formula  system  method  remark  result
O vacancy with 2 N in place of 2 O beside it near the interface of Al2O3 on GaN(0001)  0.8 Å inside the a-Al<sub>2</sub>O<sub>3</sub> layer, measured from interface 1 with the Ga-face (0001) of GaN  TASK  one site in one model; a metastable level in HSE06; its depth differs with its charge; the same calculation in HSE06 missed its lab check  E(-1/-2) − E<sub>V</sub>, with E<sub>V</sub> of GaN 1.97 eV
dangling bond on a Ga atom bonded to three N, with Br added, near the interface of SiO<sub>2</sub> on the polar orientations of GaN  depth 0.7 Å in the GaN, Ga-polar (0001) face against SiO<sub>2</sub>, interface 1  r²SCAN  one site in one model; one charge is only metastable; a lower structure may be missing; the passivant doesn't stay bonded at the defect; the defect moves or rebonds away from this site; the same calculation in HSE06 missed its lab check  E(0/-1) − E<sub>V</sub>, with E<sub>V</sub> of GaN 2.90 eV
near-interface interstitial H atom in the Si<sub>3</sub>N<sub>4</sub>-on-GaN(1-100) stack  distance 0.0 Å into GaN from interface 2, bonding: 1 N at q = +1, 1 Si at q = -1  r²SCAN  one site in one model; one charge is only metastable; the defect moves or rebonds away from this site; the H stays a proton, with its electrons on the stack's own atoms; its depth differs with its charge; the same calculation in HSE06 missed its lab check  E(+1/0) − E<sub>V</sub>, with E<sub>V</sub> of GaN 3.50 eV
N vacancy in the interfacial region of pseudomorphic Al<sub>0.5</sub>Ga<sub>0.5</sub>N on GaN(0001)  GaN side of interface 2, the N-face (000-1) of GaN facing Al<sub>0.5</sub>Ga<sub>0.5</sub>N, 3.6 Å in, 4 Ga neighbours  TASK  one site in one model; one charge is only metastable; the same calculation in HSE06 missed its lab check  E(+3/+1) − E<sub>V</sub>, with E<sub>V</sub> of GaN -0.03 eV; E(+2/+1) − E<sub>V</sub>, with E<sub>V</sub> of GaN -0.13 eV
a Ga vacancy near the interface of HfO2 on GaN(0001)  6.1 Å into the GaN from interface 1, the Ga face, (0001), of GaN against HfO2, at a site bonded to 4 N  TASK  one site in one model; a metastable level in HSE06; the defect moves or rebonds away from this site; the same calculation in HSE06 missed its lab check  E(+3/+2) − E<sub>V</sub>, with E<sub>V</sub> of GaN 0.60 eV
Al vacancy in the interfacial region of pseudomorphic Al<sub>0.25</sub>Ga<sub>0.75</sub>N on GaN(0001)  depth 1.6 Å in Al<sub>0.25</sub>Ga<sub>0.75</sub>N from interface 1, GaN Ga-face (0001) contacting Al<sub>0.25</sub>Ga<sub>0.75</sub>N, bonded to 4 N  TASK  one site in one model; a metastable level in HSE06; a broken-symmetry spin state; the same calculation in HSE06 missed its lab check  E(+1/0) − E<sub>V</sub>, with E<sub>V</sub> of GaN 0.06 eV
nitrogen vacancy near the interface of (0001)-oriented GaN with Al<sub>2</sub>SiO<sub>5</sub>  1.5 Å into GaN from interface 1, Ga-polarity (0001) face of GaN touching Al<sub>2</sub>SiO<sub>5</sub>, 4 bonds to Ga  r²SCAN  one site in one model; one charge is only metastable; the defect moves or rebonds away from this site; the same calculation in HSE06 missed its lab check  E(+1/0) − E<sub>V</sub>, with E<sub>V</sub> of GaN 2.75 eV; E(+1/-1) − E<sub>V</sub>, with E<sub>V</sub> of GaN 2.47 eV